Simulation summary

Formula & Space group & Functional & Result \\
\hline
LaZnSi & P-6m2 & HSEsol & density of states N(E) averaged over approximately EF ± 0.4 eV 0.527 states/eV per atom \\
Ba2MgCdAu4Zn2 & C222 & rVV10 & density of states N(E) averaged over approximately EF ± 0.4 eV 0.450 states/eV per atom \\
Rh4Ni & C2/m & DFT (LDA) & density of states N(E) averaged over approximately EF ± 0.4 eV 1.495 states/eV per atom; electron spin polarization in an energy window around EF -6.00 %; maximum atom-resolved spin moment 0.407 Bohr magnetons \\
Pd2Ni4Zn5Cd & I4/mmm & DFT-HSE06 & density of states N(E) averaged over approximately EF ± 0.4 eV 0.258 states/eV per atom; ΔH_mix relative to PdNi2Zn3 (P4/mmm) and PdNi2Cd3 (P4/mmm) 19.07 meV atom⁻¹ \\
MoRuIrSi3 & Pmm2 & HISS & density of states N(E) averaged over approximately EF ± 0.4 eV 0.352 states/eV per atom \\
EuPdZnAl2 & Fmm2 & DFT-r2SCAN & density of states N(E) averaged over approximately EF ± 0.4 eV 1.494 states/eV per atom; electron spin polarization in an energy window around EF 66.85 %; highest Gamma-point phonon wavenumber of the calculated cell 315.7 cm^-1; maximum atom-resolved spin moment 6.795 Bohr magnetons \\
Zr3ScV4Ge4 & I4mm & DFT (LDA) & density of states N(E) averaged over approximately EF ± 0.4 eV 0.670 states/eV per atom \\
VRh & P2/m & DFT (LDA) & density of states N(E) averaged over approximately EF ± 0.4 eV 0.843 states/eV per atom \\
VHg2 & I4/mmm & HSEsol & density of states N(E) averaged over approximately EF ± 0.4 eV 0.356 states/eV per atom; maximum atom-resolved spin moment 1.259 Bohr magnetons \\
ScRh2CuB & P4/mmm & DFT-r2SCAN & density of states N(E) averaged over approximately EF ± 0.4 eV 0.335 states/eV per atom; highest Gamma-point phonon wavenumber of the calculated cell 695.9 cm^-1 \\
Ti3Nb3C4N2 & P4mm & DFT-r2SCAN & density of states N(E) averaged over approximately EF ± 0.4 eV 0.364 states/eV per atom \\
TaWIr10 & C2/m & r²SCAN+rVV10 & density of states N(E) averaged over approximately EF ± 0.4 eV 0.586 states/eV per atom \\